DFT results

Q: What does mBEEF give for hexagonal CeAgGe (space group P63mc, hexagonal) (remark: doubtful: it includes the strain energy of another functional's geometry)?
A: The energy of formation is -0.59 eV/atom.

Task: estimate the MACE-MPA-0 (machine-learned potential) result for monoclinic BaIrRhGa5 (space group C2/m, monoclinic).
Answer: energy of formation -0.53 eV/atom

Task: estimate the DFT-HSE06 result for monoclinic In2AlGa2As4Sb (space group Cm, monoclinic).
Answer: energy of formation -0.40 eV/atom

Task: estimate the r²SCAN+rVV10 result for orthorhombic TaTe2Se2 (space group Pma2, orthorhombic) (remark: doubtful: it includes the strain energy of another functional's geometry).
Answer: energy of formation -0.42 eV/atom

Q: What does DFT-r2SCAN give for monoclinic IrPtNi2Si4 (space group Pm, monoclinic)?
A: The energy of formation is -0.60 eV/atom.

Q: What does MACE-MPA-0 (machine-learned potential) give for tetragonal Ru2Si3?
A: The energy of formation is -0.59 eV/atom.

Task: estimate the DFT-PBEsol result for SnHg3S4 (space group P-43m).
Answer: energy of formation -0.17 eV/atom

Task: estimate the DFT-r2SCAN result for Mn2Fe3Al4 (space group P-3m1) (remark: doubtful: it includes the strain energy of another functional's geometry).
Answer: energy of formation -0.16 eV/atom

Task: estimate the mBEEF result for monoclinic NbVP8 (space group C2, monoclinic) (remark: doubtful: it includes the strain energy of another functional's geometry).
Answer: energy of formation -0.32 eV/atom

Task: estimate the DFT-PBEsol result for tetragonal HfCoSi (space group P4/nmm, tetragonal).
Answer: energy of formation -0.88 eV/atom

Task: estimate the DFT-r2SCAN result for CaMg4Ag2 (space group P42/mnm).
Answer: energy of formation -0.19 eV/atom

Task: estimate the PBEsol+D3 result for Mg3HgTeSe3 (space group R3m).
Answer: energy of formation -0.86 eV/atom

Task: estimate the DFT-r2SCAN result for monoclinic InGa3Te2Se2 (space group Cm, monoclinic) (remark: doubtful: it includes the strain energy of another functional's geometry).
Answer: energy of formation -0.50 eV/atom

Task: estimate the rMS-RPBEl result for CuAg2InTiSe4 (space group P-42m).
Answer: energy of formation -0.42 eV/atom

Q: What does DFT-r2SCAN give for tetragonal NiAu4Cu2 (space group I4/mmm, tetragonal)?
A: The energy of formation is 0.03 eV/atom.

Task: estimate the DFT-HSE06 result for monoclinic Nb5V (space group C2/m, monoclinic) (remark: doubtful: it includes the strain energy of another functional's geometry).
Answer: energy of formation 0.05 eV/atom

Q: What does DFT-PBEsol give for Zr4TaNbSi4 (space group P4/m)?
A: The energy of formation is -0.92 eV/atom.

Task: estimate the DFT-r2SCAN result for monoclinic Y3ScGa2Se6 (space group Cm, monoclinic).
Answer: energy of formation -1.47 eV/atom

Task: estimate the HSE06+D3(BJ) result for monoclinic VSnSSe3 (space group Pm, monoclinic) (remark: doubtful: it includes the strain energy of another functional's geometry).
Answer: energy of formation -0.62 eV/atom

Q: What does PET-OMat-S (machine-learned potential) give for monoclinic Sn3Ge2Si7 (space group Cm, monoclinic)?
A: The energy of formation is 0.12 eV/atom.

Task: estimate the DFT-HSE06 result for Ca2AgN (space group Cmcm) (remark: doubtful: it includes the strain energy of another functional's geometry).
Answer: energy of formation -0.57 eV/atom

Q: What does DFT-PBEsol give for monoclinic ThTlTe2Br (space group P21/m, monoclinic)?
A: The energy of formation is -1.05 eV/atom.

Q: What does PET-MAD-S 1.6 (machine-learned potential) give for hexagonal LaPtPdIn (space group P-6m2, hexagonal)?
A: The energy of formation is -0.95 eV/atom.

Task: estimate the PET-OMat-S (machine-learned potential) result for monoclinic MnPt5 (space group C2/m, monoclinic) (remark: not the ground state).
Answer: energy of formation -0.22 eV/atom